First-principles data

PW91 run on (110)-oriented CaF2-type CoSi2 surface, t_film = 11.3 Å finished: vacuum work function = 4.91 eV; vs measured: CoSi2 (Fm-3m): work function 4.4 eV (approximate mid-value of reported values)
PW91 run on Nb3Ta2CN4 (No. 8) finished: average DOS within approximately ±0.4 eV of the Fermi level = 0.296 states/eV per atom